Calculated properties

Within r²SCAN, L12 YPt3 is found to have a density of 16.28 g cm⁻³, an energy above the lowest-energy combination of other phases of -60 meV per atom, a cohesive energy per atom of 6.35 eV atom⁻¹ and a N(E_F) of 0.72 per eV per atom. rhombohedral MgHgSeS (R3m) was studied in r²SCAN+rVV10, where its density equals 5.44 g cm⁻³, its energy above the lowest-energy combination of other phases equals 99 meV per atom and its cohesive energy per atom equals 2.96 eV atom⁻¹.